Calculated properties

| crystal | symmetry | case | theory | remark | energy of formation [eV] |
|---|---|---|---|---|---|
| SnGe15 | P3m1 | Sn(i)^{0}, Sn-rich limit, 48-atom supercell | SevenNet-l3i5 (machine-learned potential) | - | 2.10 |
| anti-La2O3-type Mg3Sb2 | - | Li(i)^{0}, Mg-rich limit, 45-atom supercell | DFT-PBEsol | - | -0.23 |
| Ge5SiN8 | R-3m | V(Ge)^{0} (4-fold site), 28-atom cell, chemical potentials of the pure elements | DFT-PBEsol | - | 8.33 |
| Zn3Be2S4Se | R3m | Se(S)^{0} (site 2 of 4), 40-atom cell, chemical potentials of the pure elements | DFT-PBEsol | - | 0.61 |
| β-Zr2N2S | - | N(S)^{0}, 30-atom cell, chemical potentials of the pure elements | MACE-MPA-0 (machine-learned potential) | - | 2.73 |
| AuAg3Cu8Sn4 | Cm | neutral Au-on-Ag antisite (next to 2 Ag, 1 Au, 5 Cu and 4 Sn), 32-atom cell, from the pure elements | PET-OMAD-S (machine-learned potential) | - | -0.17 |
| AlBNP | P3m1 | V(N)^{0}, 36-atom cell, chemical potentials of the pure elements | PBE+D3(BJ) | doubtful | 3.40 |
| Zn2Hg3CdTe6 | P3m1 | V(Zn)^{0} (site 2 of 2), 36-atom cell, chemical potentials of the pure elements | MACE-MPA-0 (machine-learned potential) | - | 1.64 |
| hafnium diboride | P-3m1 | V(B)^{0}, B-rich limit, 54-atom supercell | DFT (r2SCAN) | - | 3.38 |
| pyrite-type platinum diantimonide | - | Pt(Sb)^{0}, Sb-rich limit, 24-atom supercell | DFT (r2SCAN) | - | 3.30 |
| CsNC | Amm2 | neutral C-on-N antisite, 36-atom cell, from the pure elements | DFT-PBEsol | - | 4.81 |
| IrTi3Si4 | Pm | V(Ti)^{0} (site 2 of 3), 32-atom cell, chemical potentials of the pure elements | DFT (r2SCAN) | - | 1.56 |